Computed values

amorphous In-Ga-Zn oxide (In:Ga:Zn = 5:1:6), O vacancy holding two H (charge +2)
functional: r²SCAN
remark: not checked against measurements; a learned potential made the glass; without the cell's charged background, about 0.2 eV higher per unit of positive charge; with the core hole its sign may differ; some sites include a lasting rearrangement of the glass
initial-state O 1s binding-energy shift (averaged over the O other than a hydroxyl's within 4 Å of the defect, relative to the same atoms without it, mean over 7 sites): 0.08 eV
initial-state O 1s binding-energy shift (averaged over the O other than a hydroxyl's within 4 Å of the defect, relative to the same atoms without it, lowest of 7 sites): -0.06 eV
initial-state O 1s binding-energy shift (averaged over the O other than a hydroxyl's within 4 Å of the defect, relative to the same atoms without it, highest of 7 sites): 0.21 eV

complex of one oxygen vacancy and one added hydrogen atom near the boundary between an amorphous Al2O3 film and bixbyite-phase In2O3(001), 0.0 Å into the amorphous Al2O3 from interface 2
functional: r²SCAN
remark: one site in one model; the passivant doesn't stay bonded at the defect; this method missed its lab check
O-H bond length (charge state +3): 0.987 Å
harmonic O-H stretch wavenumber (charge state +3): 3308 cm-1
anharmonic O-H stretch wavenumber (charge state +3): 3016 cm-1
harmonic O-D stretch wavenumber (charge state +3): 2408 cm-1
anharmonic O-D stretch wavenumber (charge state +3): 2254 cm-1

AlN, layered hexagonal, buckling suppressed by constraint, cation-site dopants Ca (8.33%) and Ti (8.33%), clamped to the wurtzite phase's (0001) plane at -3% biaxial strain, one quasi-random Al40Ca4Ti4N48 cell
functional: LDA
remark: not checked against measurements
energy relative to the wurtzite film: 579.8 meV per formula unit

c-Si, Pt_Si-Sn_Si, charge -1, spin 1/2, about C1 symmetry, nucleus: Si with 4 Si at 2.36 Å, 5.9 Å from the atom with the most spin, mean of 2 alike
functional: PBEsol on HSE06 geometries
remark: not a gapped ground state in this method; sensitive to the k-mesh; rough, as it's sensitive to the k-mesh; the isotropic part lacks core polarization
isotropic ²⁹Si hyperfine coupling a: -20.5 MHz
axial ²⁹Si hyperfine coupling b (A∥ = a + 2b): -2.01 MHz

excess Y atom in non-crystalline AlN, charge +1, mean over cells
functional: PBEsol on r²SCAN geometries
remark: not checked against measurements; a learned potential made the glass; a lower path may be missing
barrier to migrate 10 Å from its lowest site: 4.22 eV

yttrium and tungsten co-doped tetragonal-phase Hf0.5Zr0.5O2 (P42/nmc), at 12.5% and 6.25% of cation sites, respectively, stress-free, one quasi-random Hf13Zr13Y4W2O64 cell
functional: LDA
remark: the same calculation in r2SCAN+rVV10 missed its lab check; the tetragonal cell is distorted, and is tetragonal only on average
energy relative to the polar Pca21 phase: -16.8 meV per formula unit

rutile SnO2, Al_Sn-Ga_Sn, charge -1, spin 1/2, about Cs symmetry, nucleus: Sn with 6 O at 2.05 to 2.09 Å, 4.79 Å from the atom with the most spin, mean of 2 alike
functional: DD-PBE0 on HSE06 geometries
remark: the isotropic part lacks core polarization
isotropic ¹¹⁹Sn hyperfine coupling a: 8.91 MHz
axial ¹¹⁹Sn hyperfine coupling b (A∥ = a + 2b): -0.78 MHz

gaseous Rh(CH2CHCH2)2Br
functional: ωB97X-D3(BJ)
dipole moment: 5.82 D